Crystal & Space group & System & Theory & Remark & Result \\
\hline
amorphous Ge$_{49}$Sb$_{18}$Se$_{33}$ (at.%) & - & - & r²SCAN with HSE06's shift & a learned potential made the glass; this method failed a lab check: Tauc gap, between like materials & computed E$_{Tauc}$ 0.417 eV \\
Mn$_{4}$NiO$_{8}$ & No. 12 & - & r²SCAN+U shifted to the HSE06 gap & - & optical absorption edge at 10 μm⁻¹ (direct transitions only) 4.11 eV \\
LaPdAuSn & P-6m2 & - & r²SCAN & - & Au NQCC (absolute value) 104 MHz; highest ν$_{NQR}$(Au) 51.9 MHz \\
CuLi$_{2}$P$_{2}$O$_{7}$ & No. 15 & at a temperature of 300 K & r²SCAN & - & frequency ω at which the normalized cumulative κ$_{L}$ of 100 nm grains reaches 90% 287 cm^-1 \\
AuIn$_{2}$ contact to ZnO(10$\bar{1}$0) & - & - & r²SCAN & - & interfacial energy 0.98 J m⁻² \\
Ir$_{2}$RhCa$_{2}$ & No. 71 & - & r²SCAN & - & EFG asymmetry (Rh) 0.13 \\
Ag$_{2}$BaSiS$_{4}$ & No. 23 & - & r²SCAN & - & rms vibrational amplitude of Si in the a direction at 298 K 0.091 angstrom; r.m.s. amplitude of vibration of silicon parallel to the b axis at 298 K 0.095 angstrom; u$_{rms}$,∥c(Si, 298 K) 0.100 angstrom; rms vibrational amplitude of S in the a direction at 298 K 0.103 angstrom; r.m.s. amplitude of vibration of sulfur parallel to the b axis at 298 K 0.108 angstrom; u$_{rms}$,∥c(S, 298 K) 0.119 angstrom \\
FeW$_{3}$V$_{4}$ & No. 123 & - & r²SCAN+SOC & - & magneto-crystalline anisotropy energy density K$_{MCA}$ -2.13 MJ/m³; anisotropy energy E$_{ani}$ -0.50 meV per magnetic atom \\
CaMgNi10 & Pmmm & - & r²SCAN+SOC & - & orbital magnetic moment of calcium with spins along the a axis -0.002 Bohr magnetons; Ca orbital moment for magnetization along the c axis -0.001 Bohr magnetons \\
SnGaAu$_{2}$Sr & No. 119 & - & r²SCAN & - & Au NQCC (absolute value) 132 MHz; highest ν$_{NQR}$(Au) 73.3 MHz \\
Al$_{5}$Sb$_{3}$Te$_{3}$ & No. 25 & - & r²SCAN+rVV10 & - & rms vibrational amplitude of Te in the a direction at 298 K 0.128 angstrom; r.m.s. amplitude of vibration of tellurium parallel to the b axis at 298 K 0.109 angstrom; u$_{rms}$,∥c(Te, 298 K) 0.113 angstrom \\
LaHBr2 & P63/mmc & holes & HSE06+SOC & - & Seebeck coefficient (1e+18 cm⁻³ doping, 900 K) 754 μV/K; Seebeck coefficient (1e+19 cm⁻³ doping, 900 K) 556 μV/K; Seebeck coefficient (1e+20 cm⁻³ doping, 900 K) 358 μV/K; Seebeck coefficient (1e+21 cm⁻³ doping, 900 K) 168 μV/K \\
BiClTe on HfS3 & - & - & r²SCAN+rVV10 with HSE06 band edges & - & E$_{c}$(BiClTe) - E$_{c}$(HfS$_{3}$) 0.092 eV \\
Na$_{3}$ScPu$_{2}$Se$_{6}$ & C2/m, No. 12 & - & HSE & - & computed direct gap E$_{g}$^dir 2.46 eV \\
PdHgKF$_{6}$ & No. 5 & - & r²SCAN & - & electric field gradient V$_{zz}$ at Hg 19.9 ×10²¹ V/m²; EFG asymmetry (Hg) 0.32 \\
YMg3Co8 & R3m & - & r²SCAN+SOC & - & Y orbital moment for magnetization along the c axis -0.015 Bohr magnetons; orbital magnetic moment of yttrium with spins along the a axis -0.015 Bohr magnetons \\